First-principles data

Formula  System  Functional  d(Ti_ads–Al_surf), shortest [Å]
atomic Ti adsorbed on Al-terminated γ-TiAl(110) precovered with 17.5 Al per nm²  lateral cell area: 1.37 nm²  rev-vdW-DF2  2.59